First-principles data

Compound & Space group & Theory & Result \\
\hline
Cs$_2$Ca$_3$(SO$_4$)$_4$ & P2$_1$/c & r2SCAN & m$_e$* (DOS) 0.54 m₀; effective density of states in the conduction band at 300 K 9.9e+18 per cm³; energy difference between the first and second conduction bands 1.00 eV; effective mass of holes 19 m₀; hole density-of-states effective mass 15 m₀; 300 K effective density of valence-band states N$_V$ 1.4e+21 per cm³ \\
TlZnVF6 & Imma & r2SCAN+U & m$_e$* (DOS) 20 m₀; effective density of states in the conduction band at 300 K 2.3e+21 per cm³; CB1–CB2 separation within the CBM spin channel 0.99 eV; hole density-of-states effective mass 24 m₀; 300 K effective density of valence-band states N$_V$ 2.9e+21 per cm³; E(VB) − E(VB−1) in the spin channel of the valence-band maximum 0.02 eV \\
BiRuO4 & P21/c & r2SCAN & m$_e$* (DOS) 2.5 m₀; effective density of states in the conduction band at 300 K 9.9e+19 per cm³; CB1–CB2 separation within the CBM spin channel 0.00 eV; effective mass of holes 2.4 m₀; hole density-of-states effective mass 5.2 m₀; 300 K effective density of valence-band states N$_V$ 3e+20 per cm³ \\
BaPd3F9 & C2221 & r2SCAN & m$_e$* (DOS) 21 m₀; effective density of states in the conduction band at 300 K 2.3e+21 per cm³; CB1–CB2 separation within the CBM spin channel 0.00 eV; effective mass of holes 29 m₀; hole density-of-states effective mass 19 m₀; 300 K effective density of valence-band states N$_V$ 2e+21 per cm³ \\